Calculated properties

In3GaSe3S (space group P3m1), +2.25% shear strain between [1-100] and [0001] by r²SCAN+D3(BJ) -> ⟨d_NN⟩ 2.568 angstrom, minimum first-shell coordination distance d_min of In 2.533 angstrom, first-shell In bond distance (max.) 2.786 angstrom
ZnPbS₂ (space group P4mm) by r²SCAN -> unit cell dimension a 4.839 angstrom, lattice constant c 4.001 angstrom, mass density 5.968 g/cm³, ⟨d_NN⟩ 2.537 angstrom